First-principles data

Task: estimate the PBE+D3(BJ) result for Sb<sub>2</sub>Se<sub>2</sub>Te [R-3m, No. 166].
Answer: lattice constant a 4.109 angstrom and unit cell dimension c 28.57 angstrom
As measured, Sb2Se2Te (R-3m) has a = 4.105 Å (tetradymite type).

Task: estimate the PBEsol result for GeSiC [Imm2].
Answer: lattice constant a 3.373 angstrom, b-axis length 3.428 angstrom, unit cell dimension c 14.76 angstrom, crystallographic density D<sub>x</sub> 4.387 g/cm3, avg. NN distance r<sub>NN</sub> 2.044 angstrom and minimum atomic pair distance r<sub>min</sub> 1.966 angstrom